Calculated properties

TiTaCoRuAl4 (Pmm2, no. 25) | vdW-DF (remark: doubtful: it includes the strain energy of another functional's geometry) | ΔH_mix relative to TiTaCo2Al4 (P4mm) and TiTaRu2Al4 (P4mm): 1.464 meV per atom